Calculated properties

When tetragonal Ba2VSi2O8 in P4bm is calculated with r²SCAN+U, the gap slope with pressure is 0.9 meV/GPa, the calculated gap slope with log volume is -0.07 eV, the calculated least direct gap slope with log volume is 0.03 eV, the log moment slope with log volume is 0.20 and the hydrostatic bulk modulus is 83.2 GPa.
When orthorhombic BaZnTe2O7 in Ama2 is calculated with HSE06 hybrid DFT, the calculated band gap is 3.58 eV.
We ran r²SCAN+rVV10 on monoclinic thallium strontium scandium bromide (TlSr2ScBr8) in P2/m and found that its mean Bader basin volume (Tl) is 31.9 Å³, its mean Bader basin volume (Sr) is 20.1 Å³, its mean Bader basin volume (Sc) is 10.5 Å³ and its mean Bader basin volume (Br) is 41.2 Å³.
We ran r2SCAN meta-GGA on orthorhombic titanium diarsenide in Pnma and found that its permittivity at 633 nm (ε1) is 17 and its permittivity at 633 nm (ε2) is 28.
We ran r2SCAN meta-GGA on orthorhombic titanium tin antimonide (Ti6SnSb) in Amm2 and found that its density is 6.14 g/cm³.
When tetragonal intermetallic Sc5ZrRu4 in P4/mmm is calculated with r2SCAN meta-GGA, the mean Bader basin volume (Sc) is 10.8 Å³, the mean Bader basin volume (Zr) is 30.1 Å³ and the mean Bader basin volume (Ru) is 23.8 Å³.
We ran r2SCAN meta-GGA on tetragonal intermetallic Sc2MgIn2 in P4/mbm and found that its unscreened plasma energy of free electrons is 3.30 eV, its least unscreened plasma energy over polarisations is 3.05 eV, its lowest plasmon is 12.48 eV, its plasmonic quality −ε1/ε2 at 633 nm is 0.48, its sunlight absorbed by an opaque piece is 43 % and its daylight through a 10 nm film is 39 %.
When Ca2Ni2RhGe2 in Pmma is calculated with r2SCAN meta-GGA, the electrons per atom (filled shells, Ni 3d) is 9.0, the band centre from the Fermi level (filled shells, Ni 3d) is -1.92 eV, the electrons per atom (filled shells, Rh 4d) is 8.5, the band centre from the Fermi level (filled shells, Rh 4d) is -2.60 eV, the electrons per atom (filled shells, Ge 4s) is 1.6 and the band centre from the Fermi level (filled shells, Ge 4s) is -9.11 eV.
We ran r2SCAN meta-GGA on orthorhombic dicobalt phosphide in Pnma and found that its plasma frequency is 0.83 eV, its rms Fermi velocity is 1.12 ×10⁵ m/s, its resistivity times mean free path is 85.8 ×10⁻¹⁶ Ω m², its lowest plasma frequency is 0.80 eV, its highest plasma frequency is 0.86 eV and its resistivity times mean free path along best axis is 80.5 ×10⁻¹⁶ Ω m².
We ran r²SCAN+U on tetragonal barium vanadium oxide (Ba2VO4) in I4/mmm and found that its mean electron mass is 4.70 m_e.
We ran r2SCAN meta-GGA on orthorhombic LaScO3 in Pnma and found that its quadrupole coupling size (Sc) is 3.66 MHz and its highest NQR line (Sc) is 0.721 MHz.
When tetragonal intermetallic Ti4Nb4Zn in I4/mmm is calculated with r2SCAN meta-GGA, the states at the Fermi level is 1.20 per eV per atom.